Compound	Symmetry	Method	Heat of formation [eV per atom]
MoW2FeS4 (molybdenum tungsten iron sulfide)	P-1	MACE-MPA-0 (machine-learned potential)	-0.40